{"compound": "amorphous InGaZnO4 cooled from the melt at 270 K/ps", "system": "Zn atom (bonded to 4 O; 3.36 Å from the defect) at interstitial H (charge -1; as a hydroxyl; nearest metals Zn at 2.5 Å, In at 2.7 Å, Ga at 2.9 Å, In at 3.0 Å and In at 3.0 Å)", "method": "DFT-r2SCAN", "remark": "not checked against measurements; a learned potential made the glass; it may ionize in a larger cell; metals trap two of the electrons, and in HSE06 such forms are almost never as stable as charge +1; without the cell's charged background, about 0.2 eV higher per unit of positive charge; with the core hole its sign may differ", "Zn 1s BE shift (initial state only) vs. mean Zn BE of the defect-free film [eV]": 0.09, "initial-state Zn 1s core-level binding energy shift relative to the same atom in the defect-free structure [eV]": 0.05}